Si$_{5}$C$_{4}$Ge [#156] was studied in PET-OMAD-S (machine-learned potential), where its frequency of the lowest Γ-point optical mode (negative values denote imaginary frequencies) equals 22.29 cm⁻¹.
Within DFT (PBEsol), B2 RuAl [Pm-3m] (+1.2% uniaxial strain along [110]) is found to have a density of electronic states g(E) within roughly 0.2 eV on either side of the Fermi level of 0.778 states/eV per atom, an average band velocity magnitude at E$_{F}$ of 5.671 10⁵ m/s, a ΔE vs. the undeformed cell of 1.811 meV per atom and a uniaxial normal stress (compression negative) of 3.552 GPa.
Within revTPSS, GeSi$_{7}$ [#160] is found to have a conduction-band effective mass of 0.26 m_e.
Within DFT-LDA, Sc2AgSiN4 [No. 187] is found to have a calculated E$_{gap}$ of 0.00 eV.
cubic PbZrO$_{3}$ was studied in DFT (PBEsol), where its enthalpy of formation equals -2.52 eV per atom.
Zr$_{4}$WC$_{5}$ [#166] was studied in r2SCAN meta-GGA, where its cell volume per atom equals 12.4 Å³ per atom.
Sn$_{3}$PbGe$_{4}$Si$_{4}$ [#8] (under uniaxial strain of +1% in the [010] direction) was studied in r2SCAN meta-GGA, where its lattice parameter along the a axis equals 13.81 angstrom, its unit-cell parameter b equals 4.221 angstrom, its unit-cell edge length c equals 11.85 angstrom, its theoretical density equals 5.137 g cm⁻³, its ⟨d$_{NN}$⟩ equals 2.476 angstrom and its shortest bond length from Ge to its first coordination sphere equals 2.386 angstrom.
InGaAl2O6 [R3] (-0.75% biaxial strain in the (0001) plane) was studied in SevenNet-0 (machine-learned potential), where its ΔE vs. the undeformed cell equals 1.491 meV per atom and its ⟨σ$_{∥}$⟩ (tension positive) equals -3.201 GPa.
Within BLYP, a two-dimensional crystal of ReS4V (both in-plane lattice constants changed by +2%) is found to have a conduction-band effective mass of 0.54 m_e.
Within DFT-LDA, SbBN$_{2}$ [#38] (remark: doubtful: it includes the strain energy of another functional's geometry) is found to have an enthalpy of formation of -0.43 eV per atom.
SnSi$_{3}$ [#160] was studied in DFT (PBE), where its VRH shear modulus G equals 45.90 GPa, its aggregate Young's modulus Y (VRH) equals 112.5 GPa, its C$_{11}$ equals 132.5 GPa, its C$_{12}$ equals 37.68 GPa and its C$_{13}$ equals 31.15 GPa.
Within MACE-MPA-0 (machine-learned potential), Ni$_{4}$Sb$_{3}$S$_{5}$ [#146] is found to have a frequency of the lowest Γ-point optical mode (negative values denote imaginary frequencies) of 94.61 cm⁻¹.
A nanosheet of PtTe was studied in LDA+SOC, where its density of electronic states g(E) within roughly 0.2 eV on either side of the Fermi level equals 0.588 states/eV per atom.
Pb$_{2}$CGe [#156] was studied in PW91, where its density of electronic states g(E) within roughly 0.2 eV on either side of the Fermi level equals 0.404 states/eV per atom and its average band velocity magnitude at E$_{F}$ equals 4.099 10⁵ m/s.
YFeNb$_{2}$O$_{8}$ [#13] was studied in PBE+U, where its enthalpy of formation equals -2.99 eV per atom.
Na$_{3}$Sb [#25] (under 1 GPa pressure) was studied in DFT-LDA (remark: doubtful), where its density of electronic states g(E) within roughly 0.2 eV on either side of the Fermi level equals 0.202 states/eV per atom and its average band velocity magnitude at E$_{F}$ equals 7.232 10⁵ m/s.